Within r2SCAN+rVV10, TiN (100) on top of NbBO4 (110) is found to have a shortest distance across of 1.97 Å.
Fm-3m Ag(100) on I-4 Cu2ZnSnSe4(100) was studied in r2SCAN+rVV10, where its shortest distance across equals 2.63 Å and its interface dipole equals -0.256 eV.
CoGa (110) on top of K2O (110), fit 3 was studied in r2SCAN+rVV10 (remark: this method failed a lab check: work of separation), where its work of separation equals 1.02 J/m².
calcite-type gallium borate was studied in HSE06 with spin-orbit coupling where it matters, at 300 K, where its density-of-states mass of the electrons in HSE06 equals 0.67 mₑ.
Within HSE06+SOC, GaAs0.8125Sb0.1875/In0.5Ga0.5As on InP(001) is found to have an electron barrier from the first layer into the second of -0.209 eV, a hole barrier from the first layer into the second of 0.270 eV, a calculated first layer's gap of 0.590 eV and a calculated second layer's gap of 0.652 eV.
Pb(001) on BeO(10−10) (wurtzite structure) was studied in r2SCAN+rVV10 with HSE06 band edges, where its electron barrier equals 4.95 eV.
Within r2SCAN+rVV10, YPt2 (110) on top of zinc-blende BN (110) is found to have a shortest distance across of 2.08 Å and an interface dipole of -0.418 eV.
Zn2NCl (Pna2_1) was studied in r2SCAN, where its formation energy equals -0.65 eV per atom.